Calculated properties

trirutile zinc tantalate | HSE06 | calculated bandgap energy 4.4 eV; vs observed: ZnTa2O6 (Pbcn): band gap 4.36 eV
Pd2GdP2 (I4/mmm, No. 139) | GGA-PBEsol | net magnetization 1.4 Bohr magnetons per atom
MoHf4 (Fmmm, No. 69) | rev-vdW-DF2 (remark: doubtful: it includes the strain energy of another functional's geometry) | energy relative to the R-3m phase 97.63 meV/atom
Ga2Fe5Ge (I4/mmm, No. 139) | MACE-MPA-0 (machine-learned potential) | G_VRH 53.71 GPa | E_Hill 143.5 GPa | elastic modulus C11 252.3 GPa | elastic modulus C12 73.13 GPa | elastic modulus C13 134.1 GPa | elastic modulus C33 147.9 GPa
InPtTi6 (Pm-3, No. 200), 1.5 GPa | GGA-PBEsol | electronic DOS in a window of about ±0.2 eV centered on the Fermi energy 1.199 states/eV per atom
Pt5La2Si2 (P4/mmm, No. 123) | PET-OMat-S (machine-learned potential) | wavenumber of the lowest-lying optical phonon at the Brillouin zone centre (negative if imaginary) 54.86 1/cm
HgZnPb2Te4 (Cmmm, No. 65) | r²SCAN | ρ 7.682 g/cm3 | average distance from each atom to its closest neighbor 2.894 Å | a 9.102 Å | b lattice parameter 12.70 Å | unit-cell edge length c 4.453 Å | Zn-site bond length averaged over the 6 nearest neighbours 3.107 Å
CuAuSn (I4/mmm), +2% biaxial strain in the (001) plane | r²SCAN | a 4.203 Å | unit-cell edge length c 12.53 Å | ρ 11.39 g/cm3 | average distance from each atom to its closest neighbor 2.681 Å | minimum distance from Cu to its nearest neighbors 2.654 Å | d_max from Cu to its first coordination shell 2.972 Å
CdNaI3 (R-3, No. 148), biaxial ε∥ = -2%, (0001) plane | HSE06 | calculated bandgap energy 3.3 eV
BiLa4S7 (P-4m2, No. 115), 1 GPa | r²SCAN | ΔV/V0 -1.367 %
Sn2AuNiPd4 (Pmmm, No. 47) | SevenNet-0 (machine-learned potential) | G_VRH 28.99 GPa | E_Hill 81.35 GPa | Poisson's ratio νH in the Hill approximation 0.403 | polycrystalline longitudinal sound velocity 3.922 km s⁻¹ | transverse sound velocity vt of the polycrystalline aggregate 1.581 km s⁻¹ | Debye temperature from elastic constants 209.6 K
YLaAg2S4 (I-4m2, No. 119) | r²SCAN | hole effective mass (harmonic mean over directions) 0.475 m0
Na3Cu3Zn2NiO6 (P31m) | PET-OMat-S (machine-learned potential) | volume 13 Å³/atom
PtNi2Si4 (R-3m) | MACE-MPA-0 (machine-learned potential) | E_form -0.5 eV per atom
Ce2O2S (P-3m1) | r²SCAN | electronic DOS in a window of about ±0.2 eV centered on the Fermi energy 1.014 states/eV per atom | near-EF spin polarization 98.74 % | maximum local spin moment 0.892 μB
PtPdB (P2/m, No. 10), under biaxial strain of +2.25% in the (001) plane, other dimensions fixed | BLYP | electronic DOS in a window of about ±0.2 eV centered on the Fermi energy 0.295 states/eV per atom
In2Ga4AlSb7 (R3m), +3% biaxial strain in the (11-20) plane | PET-MAD-S 1.6 (machine-learned potential) | total energy per atom referenced to zero strain 15.89 meV/atom | half-trace of the in-plane stress tensor (compression negative) 2.675 GPa
Mo3ReS8 (P-6m2) | r2SCAN+D3(BJ) | electronic DOS in a window of about ±0.4 eV centered on the Fermi energy 0.301 states/eV per atom
Ga4Ag2YCa (Amm2, No. 38) | GGA-PBEsol | electronic DOS in a window of about ±0.2 eV centered on the Fermi energy 0.317 states/eV per atom
hexagonal copper(II) sulphide | GGA-PBEsol | electronic DOS in a window of about ±0.4 eV centered on the Fermi energy 0.318 states/eV per atom
YMn2O6 (P-31m) | RPA@r2SCAN | E_form -2.3 eV per atom
Ir6MoTa (P-6m2, No. 187) | MACE-MPA-0 (machine-learned potential) | elastic modulus C44 163.1 GPa | Poisson's ratio νH in the Hill approximation 0.285 | polycrystalline longitudinal sound velocity 5.564 km s⁻¹ | transverse sound velocity vt of the polycrystalline aggregate 3.053 km s⁻¹ | Debye temperature from elastic constants 412.7 K
GaAu6Ag2Sb (C2, No. 5) | GGA-PBEsol | ρ 15.03 g/cm3 | average distance from each atom to its closest neighbor 2.854 Å | a 4.972 Å | b lattice parameter 14.83 Å | unit-cell edge length c 4.951 Å | conventional unit-cell parameter β 105.9 degrees
HfZr2O (C2), at 12 GPa | optB88-vdW | electronic DOS in a window of about ±0.2 eV centered on the Fermi energy 0.609 states/eV per atom